First-principles data

1. NaBeP (P63/mmc), (11-20) surface, 5.5 Å film: HSE ionisation energy 5.01 eV
2. Ti2Ga5 (P4/mbm), (100) surface, 9.0 Å film: r2SCAN+SOC density of states within about 0.2 eV of the Fermi energy 0.744 states/eV per atom
3. Ca3Mg4 (No. 139), (101)-oriented surface, 7.4 Å film: WC (remark: doubtful: it includes the strain energy of another functional's geometry) surface energy per unit area 0.83 J/m2
4. Zr2VC (P63/mmc): MACE-MPA-0 (machine-learned potential) ΔHf -0.17 eV per atom
5. ZrNbSn2S8 (No. 6), bismuth incorporated on the tin sublattice (site 2 of 2), 1 in 8: rev-vdW-DF2 (remark: doubtful: it includes the strain energy of another functional's geometry) substitution energy 0.15 eV
6. ScPd5S (No. 123), neutral sulfur self-interstitial, 28-atom cell: GGA-PBEsol density of states within about 0.4 eV of the Fermi energy 0.418 states/eV per atom
7. YScPt4Al2 (No. 187), tin incorporated on the aluminum sublattice, 1 in 8: GGA-PBEsol substitution energy 0.83 eV
8. AgZn2GaO4 (No. 121), neutral zinc vacancy, 32-atom cell, from the pure elements: r²SCAN E_form 5.03 eV
9. Tl4InBr5 (I4/m), (110) surface, 22.0 Å film: HSE calculated bandgap 2.71 eV
10. MoAl5 (R-3c), Zr substituting for Mo, 1 in 8: PET-OMat-S (machine-learned potential) substitution energy 0.26 eV
11. GeS2 (Fdd2), Ir substituting for Ge (site 1 of 2), 16.7% Ir: HLE16 net μ_spin per cell 1 μ_B, maximum site-projected spin moment 0.419 μ_B
12. Ti4C3O (No. 166), (11-20)-oriented surface, 4.6 Å film: MACE-MPA-0 (machine-learned potential) surface energy per unit area 3.24 J/m2
13. Ti2Nb2C3 (P-1), neutral Ti-on-Nb antisite, 28-atom cell, from the pure elements: SOGGA11 (remark: doubtful: it includes the strain energy of another functional's geometry) E_form -0.28 eV
14. BaAg2InSe4 (No. 121), (100)-oriented surface, 3.6 Å film: r2SCAN+D3(BJ)-ATM+SOC (remark: doubtful: it includes the strain energy of another functional's geometry) surface energy per unit area 0.46 J/m2
15. Hf6PtGe2 (No. 157), gold incorporated on the platinum sublattice, 1 in 6: HSE density of states within about 0.4 eV of the Fermi energy 0.596 states/eV per atom
16. Mn3Fe9Co2Ni (No. 8): MEAM (force field) polycrystalline shear wave velocity 2.482 km/s, θD from the mean sound velocity 366.6 K